Computed values

Cr5Os2S8W (space group P1) by r²SCAN => mean Cr–neighbor distance (5 nearest neighbors) 2.326 Å